DFT results

We ran PET-MAD-S 1.6 (machine-learned potential) on a sheet of BiSbS3 and found that its mean in-plane Young's modulus of the sheet is 52.57 N/m.